First-principles data

When the (110) surface of Rh2AgZn3 (P4/mmm) (8.6 Å film) is calculated with WC, the D(E) averaged from about 0.2 eV below to about 0.2 eV above E<sub>F</sub> is 0.418 states/eV per atom.
When an atomically thin sheet of InSb<sub>3</sub>Se<sub>4</sub>Te<sub>2</sub> is calculated with hybrid DFT (HSE06) (remark: doubtful), the ionization potential is 5.85 eV.
We ran DFT (PBEsol) on a neutral B interstitial in MoCrPt14 (P4/mmm) (32-atom cell) and found that its D(E) averaged from about 0.4 eV below to about 0.4 eV above E<sub>F</sub> is 1.024 states/eV per atom, its spin polarization near the Fermi level is 16.64 %, its total spin magnetic moment of the cell is 4.37 μB and its largest on-site spin moment is 2.464 μB.
When ScZrRuCo (P4mm) is calculated with DFT (PBEsol), the C12 is 107.4 GPa, the C13 is 88.89 GPa, the C33 is 270.3 GPa, the C44 is 54.28 GPa, the ν<sub>VRH</sub> is 0.307 and the longitudinal sound velocity v<sub>l</sub> (polycrystalline) is 5.674 km/s.
When a (001)-oriented film of Zr<sub>3</sub>As<sub>2</sub> (~10 Å thick, outermost Zr replaced by Ti) is calculated with HSEsol, the calculated E<sub>gap</sub> is 0.00 eV.
We ran HISS on a sheet of Sn4PtS8Se2 (Cm) (2 layers) and found that its calculated minimum vertical band gap is 2.320 eV.
We ran DFT (r2SCAN) on the (100) surface of ScAgTe2 (P-421m) (13.4 Å film) and found that its ionization potential is 5.49 eV.
When Ge incorporated on the Cu sublattice (Ge<sub>Cu</sub>) in wurtzstannite Cu<sub>2</sub>ZnSiSe<sub>4</sub> (substitution level 1/8) is calculated with DFT (r2SCAN) (remark: doubtful), the total spin magnetic moment of the cell is 0.333 μB and the largest on-site spin moment is 0.081 μB.
When Fe incorporated on the Mn sublattice (Fe<sub>Mn</sub>) (site 1 of 2) in Mn<sub>3</sub>Rh<sub>2</sub>Se<sub>8</sub> (C2/m) (substitution level 1/6) is calculated with DFT (PBEsol) (remark: not the ground state), the substitutional energy is 0.68 eV.
When InGa3P2As2 (Pmm2) is calculated with DFT (r2SCAN), the unit-cell edge length a is 3.996 Å, the unit cell dimension b is 4.008 Å and the unit-cell edge length c is 11.38 Å.
We ran DFT (r2SCAN) on CrRu2Be (Fm-3m) and found that its D(E) averaged from about 0.4 eV below to about 0.4 eV above E<sub>F</sub> is 0.557 states/eV per atom.
We ran DFT (r2SCAN) on the neutral Sn vacancy (V<sub>Sn</sub>) in Pd<sub>13</sub>Sn<sub>2</sub> (P-1) (supercell of 30 atoms) and found that its D(E) averaged from about 0.4 eV below to about 0.4 eV above E<sub>F</sub> is 1.151 states/eV per atom.
When Nb incorporated on the Mo sublattice (Nb<sub>Mo</sub>) (site 2 of 4) in W<sub>3</sub>Mo<sub>5</sub> (P4mm) (substitution level 1/20) is calculated with SevenNet-0 (machine-learned potential), the substitutional energy is -0.55 eV.
We ran optPBE-vdW on neutral Si on the Ni site (Si<sub>Ni</sub>) (site 3 of 5) in FeNi<sub>14</sub>Si (P4/mmm) (supercell of 32 atoms) and found that its D(E) averaged from about 0.4 eV below to about 0.4 eV above E<sub>F</sub> is 1.312 states/eV per atom, its spin polarization near the Fermi level is -32.21 %, its total spin magnetic moment of the cell is 14.15 μB and its largest on-site spin moment is 2.709 μB.
We ran rVV10 on an atomically thin sheet of ZrTeSe<sub>4</sub> (C2/m) (2-layer stack) and found that its cleavage energy E<sub>cl</sub> is 0.41 J m⁻².
We ran vdW-DF-cx on Zn incorporated on the Co sublattice (Zn<sub>Co</sub>) (site 1 of 7) in FeCo<sub>7</sub>Pd<sub>4</sub> (P3m1) (doped with 14.3% zinc) and found that its D(E) averaged from about 0.4 eV below to about 0.4 eV above E<sub>F</sub> is 1.083 states/eV per atom, its spin polarization near the Fermi level is -53.61 %, its total spin magnetic moment of the cell is 13.52 μB and its largest on-site spin moment is 2.491 μB.